Computed values

LAK predicts that tetragonal W₃GeSi₂ in #123 has a density of states within about 0.2 eV of the Fermi level of 0.898 states/eV per atom.
PBEsol predicts that cubic ScIrCoIn in #216 has a density of states within about 0.2 eV of the Fermi level of 0.391 states/eV per atom and a mean Fermi velocity of 3.004 10⁵ m/s.
HSEsol predicts that hexagonal Ta₂RuN in #187 has a density of states within about 0.2 eV of the Fermi level of 0.728 states/eV per atom and a mean Fermi velocity of 3.339 10⁵ m/s.
Experimentally, unstrained MnGaGe (Cu2Sb type, P4/nmm) has an ordered moment of 1.66 μB (for Mn, M(I) site). GAM predicts that tetragonal MnGaGe in #129 ([110]–[001] shear strain: +1.5%) has a density of states within about 0.2 eV of the Fermi level of 0.559 states/eV per atom, a spin polarisation near the Fermi level of -25.69 %, a largest spin moment on one atom of 3.285 μB, an energy relative to the unstrained cell of 0.678 meV/atom and a shear stress of 0.884 GPa.